{"compound": "α-cristobalite SiO2(101) with 4.9 single silanols per nm²", "system": "O atom (in C7H9O3Ru; bonded to O and C; one of 2 alike) of the adsorbed product of the step O-Ru(EtCp)* + O3 → O-Ru(EtCpO3)* (earlier: Ru(EtCp)(dmpd) binds at O-H and loses dmpd as Hdmpd; dmpd = 2,4-dimethylpentadienyl), coverage 0.61 per nm²", "method": "r2SCAN ΔSCF on r2SCAN+rVV10 geometries", "remark": "its lab check passed, but had no case like this; the product may have lower forms", "initial-state part of the O 1s shift (relative to the substrate's own line) [eV]": 1.69}
{"compound": "bare h-La2O3(0001)", "system": "O atom (in CHO2; bonded to C, and to La of the surface; accepting an H bond from O) of reacted HCOOH (split into CHO2 (on La) and H (on O)), adsorbed at an areal density of 0.83/nm²", "method": "r2SCAN ΔSCF on r2SCAN+rVV10 geometries", "remark": "not checked against measurements; other products may be lower", "initial-state part of the O 1s shift (relative to O bonded to C in gaseous HCOOH) [eV]": -0.55}